Computed values

* c-titanium disulphide, La substitutional on Ti (La_Ti), 1 out of 16: DFT (PBEsol) calculated energy separation between the highest filled and lowest empty states 0.000 eV
* lanthanum molybdenum oxide (La3MoO6) [R-3], neutral Mo vacancy (V_Mo) (site 1 of 2), 40-atom host supercell: AM05 (remark: not the ground state) calculated energy separation between the highest filled and lowest empty states 0.067 eV
* RbH4VO2F4 [C2/c], neutral H interstitial (H_i), 24-atom host supercell: sX-LDA calculated energy separation between the highest filled and lowest empty states 0.913 eV, net spin magnetic moment per cell 5 μ_B, highest spin magnetic moment among all atomic sites 2.758 μ_B
* ZrTiFe2Ir2Al2 [P-4m2], neutral Ir vacancy (V_Ir), 32-atom host supercell: HSE06 hybrid DFT (remark: doubtful: a missing or small moment may come from starting with too little spin, or none) calculated energy separation between the highest filled and lowest empty states 0.000 eV